When Cs6TaP4 (P63mc) is calculated with r2SCAN+rVV10, the states at Fermi level with spin-orbit coupling is 0.67 per eV per atom. We ran r2SCAN on Ta2VSi6 (C222) and found that its states at Fermi level with spin-orbit coupling is 0.38 per eV per atom and its cohesive energy with spin-orbit coupling is 5.72 eV/atom. We ran r2SCAN on HfNiRhPt (Pmmm) and found that its states at Fermi level with spin-orbit coupling is 0.42 per eV per atom and its cohesive energy with spin-orbit coupling is 6.12 eV/atom. We ran r2SCAN+rVV10 on La3Bi7 (Cmmm) and found that its states at Fermi level with spin-orbit coupling is 0.62 per eV per atom. When CaPtAuGe2 (P4/nmm) is calculated with r2SCAN, the states at Fermi level with spin-orbit coupling is 0.38 per eV per atom. When Rb3Tl3As2 (#63) is calculated with r2SCAN+rVV10, the states at Fermi level with spin-orbit coupling is 0.31 per eV per atom. When Co2PtSe4 (Fd-3m) is calculated with r2SCAN, the states at Fermi level with spin-orbit coupling is 0.42 per eV per atom. When WFeNi14 (P4/mmm) is calculated with r2SCAN, the states at Fermi level with spin-orbit coupling is 1.07 per eV per atom and the cohesive energy with spin-orbit coupling is 4.77 eV/atom. When La2RhAu3Sn4 (#115) is calculated with r2SCAN, the states at Fermi level with spin-orbit coupling is 0.51 per eV per atom. We ran r2SCAN on PuFe2Si2 (#12) and found that its states at Fermi level with spin-orbit coupling is 0.91 per eV per atom. We ran r2SCAN on Ba5Ga2Sn (I4/mcm) and found that its states at Fermi level with spin-orbit coupling is 0.49 per eV per atom. When HfCo12B6 (#166) is calculated with r2SCAN, the states at Fermi level with spin-orbit coupling is 0.63 per eV per atom and the cohesive energy with spin-orbit coupling is 5.38 eV/atom. We ran r2SCAN on Cu6ScO8I (#225) and found that its states at Fermi level with spin-orbit coupling is 0.22 per eV per atom. We ran r2SCAN on Ba6PtZn2 (#14) and found that its states at Fermi level with spin-orbit coupling is 0.90 per eV per atom. When Au6ZnAl (#187) is calculated with r2SCAN, the states at Fermi level with spin-orbit coupling is 0.29 per eV per atom. When SrScSn (#62) is calculated with r2SCAN, the states at Fermi level with spin-orbit coupling is 0.53 per eV per atom. We ran r2SCAN on AgMnUSe4 (#74) and found that its states at Fermi level with spin-orbit coupling is 0.36 per eV per atom. We ran r2SCAN on PbRh3O6 (#65) and found that its states at Fermi level with spin-orbit coupling is 0.30 per eV per atom. When Gd3IrGa2AlGe2 (#38) is calculated with r2SCAN, the states at Fermi level with spin-orbit coupling is 0.23 per eV per atom. When K2LaPaTe4 (#10) is calculated with r2SCAN+rVV10, the states at Fermi level with spin-orbit coupling is 0.33 per eV per atom. When Ti2TaB4 (#71) is calculated with r2SCAN, the states at Fermi level with spin-orbit coupling is 0.28 per eV per atom and the cohesive energy with spin-orbit coupling is 6.89 eV/atom. We ran r2SCAN on CsMg4Pb2 (#166) and found that its states at Fermi level with spin-orbit coupling is 0.31 per eV per atom. We ran r2SCAN+rVV10 on KPtCl6 (C2/c) and found that its states at Fermi level with spin-orbit coupling is 0.65 per eV per atom and its cohesive energy with spin-orbit coupling is 2.80 eV/atom. When Ta2WCo9 (#123) is calculated with r2SCAN, the states at Fermi level with spin-orbit coupling is 0.47 per eV per atom and the cohesive energy with spin-orbit coupling is 5.37 eV/atom. When Ag2CuNpO6 (#12) is calculated with r2SCAN+U, the states at Fermi level with spin-orbit coupling is 0.30 per eV per atom. We ran r2SCAN on Ni2HfAl (#194) and found that its states at Fermi level with spin-orbit coupling is 0.63 per eV per atom and its cohesive energy with spin-orbit coupling is 5.34 eV/atom. When V2NiIr9 (#123) is calculated with r2SCAN, the states at Fermi level with spin-orbit coupling is 0.91 per eV per atom and the cohesive energy with spin-orbit coupling is 6.29 eV/atom. We ran r2SCAN on Ag2Au9Sn (#123) and found that its states at Fermi level with spin-orbit coupling is 0.36 per eV per atom. We ran r2SCAN on HfV5Mo6 (Immm) and found that its states at Fermi level with spin-orbit coupling is 0.84 per eV per atom. When Cu3AlTe4 (#215) is calculated with r2SCAN, the states at Fermi level with spin-orbit coupling is 0.59 per eV per atom. We ran r2SCAN on Ti2FeRhSb2 (#160) and found that its states at Fermi level with spin-orbit coupling is 0.34 per eV per atom. When Ag5Sn3 (#63) is calculated with r2SCAN, the states at Fermi level with spin-orbit coupling is 0.37 per eV per atom.